First-principles data

Calculations on a C atom (in C6H20GeHfN3O3; bonded to 3 H and N; one of 6 alike) of the adsorbed product of the step Ge-O-H* + Hf(NMe2)4 → Ge-O-Hf(NMe2)3* + HNMe2 (earlier: GeCl4 binds at O-H and loses Cl as HCl, then H2O replaces the grafted group's Cl with OH, releasing HCl (three times)) on low-cristobalite SiO$_2$ (101) facet terminated by single silanols at 4.9/nm² (surface concentration Γ = 0.61 nm⁻²) with r2SCAN+rVV10 (remark: the product may have lower forms) yield a shortest C–H bond length of 1.09 Å, a largest bond length d(C–H) of 1.10 Å, a C–N bond length of 1.46 Å and a height z (z = 0 at the top heavy atom of the adsorbate-free surface) of 4.1 Å.